Calculated properties

When Si5CGe4 (I-4m2) (pressurized to 6 GPa) is calculated with GGA-PBEsol (remark: without LO-TO splitting), the highest phonon wavenumber at q = 0 (without LO–TO splitting) is 545 cm⁻¹. We ran GGA-PBEsol on Ti2VC2Si (P3m1) (remark: without LO-TO splitting) and found that its highest phonon wavenumber at q = 0 (without LO–TO splitting) is 699 cm⁻¹. When Mg2PbS3 (P-3m1) is calculated with r²SCAN, the V/N is 20.4 Å3/atom. When CuSnBi (F-43m) (pressurized to 3 GPa) is calculated with HSE12, the V/N is 23.3 Å3/atom.